DFT results

[optB88-vdW//rev-vdW-DF2] Ru(Me-amd)2(CO) adsorbed on Ru(0001), Me-amd: N,N'-dimethylacetamidinate (remark: the same calculation in rev-vdW-DF2 missed its lab check): formation energy (against Ru(s), CH4(g), NH3(g), H2O(g) and H2(g)) = 7.14 eV
[DD-PBE0] substitutional fluorine impurity (F_O) in an amorphous oxide of In and Ga in the atomic ratio 3:1, O site with In nearest neighbors at 2.13, 2.21, 2.31 and 2.64 Å before doping, E_C − E_F = 0, energies referred to ½F2 and ½O2 (remark: a learned potential made the glass; not checked against measurements; one site in one model): formation energy (charge +1) = -1.57 eV